Simulation summary

Q: What does DFT-HSE06 give for a Si dangling bond (backed by two Si and one O) with added H near the interface of HfO2/SiO2 on Si(001) (model 2) (distance from interface 4 0.6 Å, within Si, underside (001) face adjoining SiO2) (remark: one site in one model; a lower structure may be missing; this method missed its lab check)?
A: The energy gained on binding H from an interstitial site 6.5 Å deep in the Si (positive if bound), with EF at the Si valence-band maximum is 2.05 eV, the Eb (relative to H_i at 6.5 Å depth in Si, EF = EV + Eg/2 of Si, positive if bound) is 2.81 eV and the energy cost of moving the bound H to an interstitial site 6.5 Å into the Si when the Fermi level lies at the Si conduction band minimum (CBM) is 2.61 eV.